{"compound": "Si(111) with 1/3 ML each of H, OH and SH under +2.8% strain", "method": "HSE06", "ionization potential (IP) [eV]": 5.15, "electron affinity (EA) [eV]": 4.21}
{"compound": "C-face 3C-SiC(111) terminated with 2/3 ML CN and 1/3 ML P under −1% strain", "method": "r2SCAN", "ionization potential (IP) [eV]": 10.4, "electron affinity (EA) [eV]": 8.73}